Computed values

B in an interstitial position in tetragonal perovskite barium titanate was studied in HSE06 hybrid DFT (remark: the perfect host is probably unstable at 0 K), where its distance from the B atom to its nearest neighbour, O (charge +3) equals 1.36 Å.
A B atom occupying an O lattice site in hafnium silicate (HfSiO4) (space group I41/amd, tetragonal) was studied in HSE06 hybrid DFT, where its distance from the B atom to its nearest neighbour, O (charge +5) equals 1.47 Å, its displacement of the B atom from the lattice site (charge +5) equals 1.86 Å, its distance from the B atom to its nearest neighbour, O (charge +3) equals 1.47 Å, its displacement of the B atom from the lattice site (charge +3) equals 1.83 Å, its distance from the B atom to its nearest neighbour, O (charge +2) equals 1.50 Å and its displacement of the B atom from the lattice site (charge +2) equals 1.46 Å.
A B atom occupying a Ge lattice site in alpha-quartz germanium dioxide (space group P3121, trigonal) was studied in r2SCAN meta-GGA, where its distance from the B atom to its nearest neighbour, O (charge +1) equals 1.35 Å, its displacement of the B atom from the lattice site (charge +1) equals 0.45 Å, its distance from the B atom to its nearest neighbour, O (charge 0) equals 1.42 Å, its displacement of the B atom from the lattice site (charge 0) equals 0.10 Å, its distance from the B atom to its nearest neighbour, O (charge -1) equals 1.47 Å and its displacement of the B atom from the lattice site (charge -1) equals 0.06 Å.
Within DD-RSH-CAM, B in an interstitial position in lead zirconate (PbZrO3) (space group Pbam, orthorhombic) (remark: this charge state isn't settled) is found to have a distance from the B atom to its nearest neighbour, O (charge +3) of 1.36 Å, a distance from the B atom to its nearest neighbour, O (charge +1) of 1.46 Å and a distance from the B atom to its nearest neighbour, O (charge -1) of 1.44 Å.
B in an interstitial position in C-type scandium oxide was studied in DD-RSH-CAM, where its distance from the B atom to its nearest neighbour, O (charge +3) equals 1.47 Å, its distance from the B atom to its nearest neighbour, O (charge +1) equals 1.38 Å, its distance from the B atom to its nearest neighbour, O (charge 0) equals 1.45 Å and its distance from the B atom to its nearest neighbour, O (charge -1) equals 1.50 Å.
Interstitial B in cubic Y2O3 (space group Ia-3) was studied in HSE06 hybrid DFT, where its distance from the B atom to its nearest neighbour, O (charge +3) equals 1.38 Å, its distance from the B atom to its nearest neighbour, O (charge +1) equals 1.41 Å, its distance from the B atom to its nearest neighbour, O (charge 0) equals 1.48 Å and its distance from the B atom to its nearest neighbour, O (charge -1) equals 1.56 Å.
Within HSE06 hybrid DFT, B on Li's site in ferroelectric LiTaO3 (space group R3c) is found to have a distance from the B atom to its nearest neighbour, O (charge +2) of 1.41 Å, a displacement of the B atom from the lattice site (charge +2) of 0.62 Å, a distance from the B atom to its nearest neighbour, O (charge 0) of 1.47 Å and a displacement of the B atom from the lattice site (charge 0) of 2.02 Å.
A B atom occupying an O lattice site in cubic strontium titanate (space group Pm-3m, cubic) was studied in HSE06 hybrid DFT, where its distance from the B atom to its nearest neighbour, O (charge +5) equals 1.36 Å and its displacement of the B atom from the lattice site (charge +5) equals 2.57 Å.
B on Zr's site in HfZrO4 (space group P21) (an ordered alloy) was studied in DD-RSH-CAM, where its distance from the B atom to its nearest neighbour, O (charge +3) equals 1.44 Å, its displacement of the B atom from the lattice site (charge +3) equals 0.92 Å, its distance from the B atom to its nearest neighbour, O (charge 0) equals 1.36 Å, its displacement of the B atom from the lattice site (charge 0) equals 1.28 Å, its distance from the B atom to its nearest neighbour, O (charge -1) equals 1.37 Å and its displacement of the B atom from the lattice site (charge -1) equals 1.28 Å.
A B atom occupying a Sn lattice site in alpha-tin monoxide was studied in r2SCAN+rVV10, where its distance from the B atom to its nearest neighbour, O (charge +1) equals 1.38 Å and its displacement of the B atom from the lattice site (charge +1) equals 1.27 Å.
A B atom occupying an O lattice site in alpha-alumina (space group R-3c, rhombohedral) was studied in DD-RSH-CAM, where its distance from the B atom to its nearest neighbour, O (charge +1) equals 1.59 Å, its displacement of the B atom from the lattice site (charge +1) equals 1.04 Å, its distance from the B atom to its nearest neighbour, Al (charge 0) equals 1.99 Å, its displacement of the B atom from the lattice site (charge 0) equals 0.18 Å, its distance from the B atom to its nearest neighbour, Al (charge -1) equals 1.96 Å and its displacement of the B atom from the lattice site (charge -1) equals 0.08 Å.